bare (0001)-oriented ruthenium surface, S atom (in OS; bonded to O, and to 2 Ru of the surface) of reacted SOCl2 (split into OS (on Ru) and 2 × Cl (on Ru)), surface coverage 0.99 nm⁻² by PBEsol ΔSCF on r²SCAN+rVV10 geometries (remark: not checked against measurements; other products may be lower) -> ΔBE(S 2p3/2) vs. S bonded to O and 2 Cl in SOCl2(g) (adsorbate-free surface work function added) -6.08 eV